r2SCAN+rVV10 run on bare molybdenum(110), reaction InCp → In* + C5H5* (InCp = (cyclopentadienyl)indium), 1.12 nm² of surface per supercell (remark: not checked against measurements) finished: final-state energy with products adsorbed, relative to reactants at infinite separation = -3.97 eV
ωB97M-V//r2SCAN+rVV10 run on hydrogen-terminated silicon (110) surface with one H atom on each topmost Si, reaction Si-H* + PCl3 → Si-Cl* + PHCl2, 1.25 nm² of surface per supercell (remark: not checked against measurements) finished: final-state energy with products adsorbed, relative to reactants at infinite separation = -0.95 eV, overall energy change of reaction from isolated reactants to isolated products = -0.65 eV, ΔE_des (gaseous product) = 0.30 eV
r2SCAN+rVV10 run on methyl-terminated amorphous SiO2 with residual OH (2.8 Si-CH3 and 1.4 OH per nm²), a model of SiOCH, reaction O-H* + Ru(C6H6)(chd) → O-Ru(C6H6)(chd·H)* (Ru(C6H6)(chd) = (benzene)(1,3-cyclohexadiene)ruthenium) at a full inhibitor layer of acetic acid (bound by AcOH + OH* → C2H3O2* + H2O; 0.7 per nm²), 1.45 nm² of surface per supercell (remark: not checked against measurements; one patch of a glass that a learned potential made; the slab may have a lower form) finished: final-state energy with products adsorbed, relative to reactants at infinite separation = 0.65 eV
HSE06-D3(BJ)//r2SCAN+rVV10 run on Cu2O(100) surface bearing 5.6 bridging OH groups per nm², representing the native oxide of copper, reaction AlMe3 → AlMe2* + Me* (AlMe3 = trimethylaluminium), 1.43 nm² of surface per supercell (remark: not checked against measurements) finished: ΔE, separated reactants → adsorbed products, annealed surface = -0.49 eV
rev-vdW-DF2 run on *Ta(CH3O)4 → *Ta(CH3O)3 + *CH3O on the Si-terminated (10-12) facet of TaSi2 (remark: this method puts whole depositions too far uphill; the surface itself rearranges) finished: ΔE of reaction with adsorbates at infinite separation = -0.20 eV
rev-vdW-DF2 run on reaction CH3C(CH2)CH2* → tmm* + H* on N-terminated ε-TaN(10-11), tmm: trimethylenemethane (remark: not checked against measurements) finished: ΔE of reaction with adsorbates at infinite separation = -0.83 eV
rev-vdW-DF2//r2SCAN+rVV10 run on a-Si3N4 with 4.3 NH2/nm² and 4.3 NH/nm², reaction [C2H3O2]* + MoOF4 → F* + [C2H3O2]MoOF3 at a full inhibitor layer of acetic acid (bound by AcOH + NH2* → C2H3O2* + NH3; 4.3 per nm²), 1.16 nm² of surface per supercell (remark: not checked against measurements; its edge-sharing tetrahedra may be unusually reactive; one patch of a glass that a learned potential made; the slab has a lower form) finished: overall energy change of reaction from isolated reactants to isolated products = -0.17 eV
ωB97M-V//r2SCAN+rVV10 run on a-Al2O3 (7.2 OH/nm²), reaction AlMe3 → AlMe2* + Me* (AlMe3 = trimethylaluminium), 1.11 nm² of surface per supercell (remark: not checked against measurements; one patch of a glass that a learned potential made; other bonds change too; the slab has a lower form) finished: ΔE, separated reactants → adsorbed products, annealed surface = -2.06 eV
optB88-vdW//r2SCAN+rVV10 run on bare TiN(100), reaction RuO4 → RuO3* + O* at a full inhibitor layer of isopropanol (bound by iPrOH → C3H7O* + ½ H2; 5.0 per nm²), less one molecule per cell,, 1.78 nm² cell (remark: not checked against measurements; its electronic state is in doubt; other bonds change too) finished: final-state energy with products adsorbed, relative to reactants at infinite separation = -7.35 eV
r2SCAN+rVV10//rev-vdW-DF2 run on reaction CN* → C* + N* on Mo/Si-terminated tetragonal MoSi2(110) (remark: not checked against measurements) finished: ΔE of reaction with adsorbates at infinite separation = -1.59 eV
optB88-vdW//rev-vdW-DF2 run on CHC* → C2* + H* on Ru(0001) precovered with 5.9 N/nm², slab area 1.02 × 10⁻¹⁴ cm² per cell (remark: not checked against measurements; the layer rearranges into a higher form than its reference, and a lower one may exist) finished: ΔE of reaction with adsorbates at infinite separation = 0.72 eV
RPBE//rev-vdW-DF2 run on the reaction CHCHN* → CCHN* + H* on Al/Ni-terminated NiAl(110) (remark: not checked against measurements) finished: ΔE of reaction with adsorbates at infinite separation = 0.60 eV
optB88-vdW//rev-vdW-DF2 run on reaction chd* → cyclo[CH2CHCHCHCHCH]* + H* on Si-terminated Mo3Si(110), chd: 1,3-cyclohexadiene (remark: not checked against measurements) finished: ΔE of reaction with adsorbates at infinite separation = 0.27 eV
RPBE//rev-vdW-DF2 run on the reaction CH3N(CH2)CHC(CH2)O* → CH2N(CH2)CHC(CH2)O* + H* on Cu(111) (remark: not checked against measurements) finished: ΔE of reaction with adsorbates at infinite separation = 0.81 eV
rev-vdW-DF2 run on elementary step SiH3N(C(CH3)(NCH3))(CH3)* → SiH3* + Me-amd* on CsCl-structured RuSi(110) with mixed Ru/Si termination, Me-amd: N,N'-dimethylacetamidinate (remark: not checked against measurements) finished: ΔE of reaction with adsorbates at infinite separation = -0.19 eV
RPBE//rev-vdW-DF2 run on Ir(PF3)(a) → Ir(a) + PF3(a) on the (111) face of iridium (remark: this method puts whole depositions too far uphill) finished: ΔE of reaction with adsorbates at infinite separation = 0.21 eV
r2SCAN+rVV10//rev-vdW-DF2 run on cyclo[CH2CH2CH2CH2CH2CH2CHCH]* → cyclo[CH2CH2CH2CHCH2CH2CHCH]* + H* on Rh(111) (remark: not checked against measurements; the slab's lower magnetic state isn't used) finished: ΔE of reaction with adsorbates at infinite separation = 0.12 eV
optB88-vdW//rev-vdW-DF2 run on on Ni(111), the step Ni(cyclo-CCHCHCHCH)(CH2CHCH2)(a) → Ni(CH2CHCH2)(a) + cyclo-CCHCHCHCH(a) (remark: this method puts whole depositions too far uphill) finished: ΔE of reaction with adsorbates at infinite separation = 0.88 eV
RPBE//rev-vdW-DF2 run on *CH3C(CH2)NH2 → *CH2C(CH2)NH2 + *H on theta-CuAl2(001) (Al-terminated) (remark: not checked against measurements) finished: ΔE of reaction with adsorbates at infinite separation = 0.50 eV
optB88-vdW//rev-vdW-DF2 run on the reaction WBr5* → WBr4* + Br* on Si-terminated tetragonal WSi2(112) (remark: this method puts whole depositions too far uphill; the surface itself rearranges) finished: ΔE of reaction with adsorbates at infinite separation = -0.63 eV
r2SCAN+rVV10//rev-vdW-DF2 run on cleavage of hydrogen from surface-bound CHNH2, with CHNH and H both staying adsorbed, on CoSi2(111) terminated by silicon (remark: not checked against measurements) finished: ΔE of reaction with adsorbates at infinite separation = -0.53 eV
r2SCAN+rVV10 run on bare Si(001)-2×1 surface, reaction Si2H6(g) → Si2H5* + H* (dissociative adsorption; Si2H5 goes to the Si atom and H to the As atom) at the two atoms of one dimer (bare Si and bare As), slab model with a 2.36 nm² lateral cell (remark: not checked against measurements; its electronic state is in doubt) finished: reaction energy relative to the separated reactants = -1.21 eV
ωB97M-V//r2SCAN+rVV10 run on a-Ta2O5 (4.7 OH/nm²), reaction O-H* + HfCpCl3 → O-HfCl3* + CpH (HfCpCl3 = trichloro(cyclopentadienyl)hafnium), 1.27 nm² of surface per supercell (remark: not checked against measurements; one patch of a glass that a learned potential made; other bonds change too; the slab has a lower form) finished: final-state energy with products adsorbed, relative to reactants at infinite separation = -1.24 eV, overall energy change of reaction from isolated reactants to isolated products = -0.65 eV, ΔE_des (gaseous product) = 0.60 eV
rev-vdW-DF2//r2SCAN+rVV10 run on bare monoclinic HfO2(-111), etch step SOCl2(g) → Cl (on 1 Hf) + SOCl (on 2 Hf and 1 O) (SOCl2 breaking its S-Cl bond), 1.31 nm² cell (remark: not checked against measurements) finished: reaction energy from the separated reactants to the product = -2.40 eV